Computed values

Calculations on HfS<sub>3</sub>Se<sub>7</sub>Sn<sub>4</sub> (space group P3m1) with PET-OMat-S+D3(BJ) (machine-learned potential) (remark: without LO-TO splitting) yield a highest Γ-point phonon frequency of 318 1/cm.
With hybrid DFT (HSE06), we obtain for Al<sub>2</sub>In (space group R-3m) (remark: without LO-TO splitting) a highest Γ-point phonon frequency of 249 1/cm.
With PET-OMAD-S (machine-learned potential), we obtain for Ge<sub>6</sub>Se<sub>5</sub>Te (space group C2/m) (remark: without LO-TO splitting) a highest Γ-point phonon frequency of 172 1/cm.
Calculations on NaZnAsO4 (space group I-4) (-2% uniaxial strain along [100]) with DFT (r2SCAN) (remark: without LO-TO splitting) yield a highest Γ-point phonon frequency of 841 1/cm.